Simulation summary

Ir occupying a single Si vacancy 3.1 Å below the δ-Ni2Si(100) surface with Ni termination, b < a < c setting | rev-vdW-DF2 (remark: a whole plane shifted sideways, so it may depend on the slab's size) | height h of Ir above the top atoms of the bare surface -2.89 Å | shift of Ir from its lattice site 0.22 Å | distance between Ir and the closest Ni atom 2.40 Å | distance between Ir and the closest Si atom 2.43 Å | Ir Bader charge -0.60 e | maximal displacement magnitude among host atoms 0.77 Å
Pd(100) with one Pd atom 1.9 Å below the surface replaced by Ir | rev-vdW-DF2 | height h of Ir above the top atoms of the bare surface -1.93 Å | shift of Ir from its lattice site 0.00 Å | distance between Ir and the closest Pd atom 2.72 Å | Ir Bader charge 0.05 e | maximal displacement magnitude among host atoms 0.03 Å